Crystal & Space group & Functional & Heat of formation [eV/atom] \\
\hline
ZnScGaC2 & P-4m2 & LDA & 0.54 \\
In2GeSiO7 & Cm & SevenNet-0 (machine-learned potential) & -1.97 \\
LaTi2NbO7 & Cmcm & MACE-MPA-0 (machine-learned potential) & -3.03 \\
NaCl-type SnAs & - & PBEsol & -0.10 \\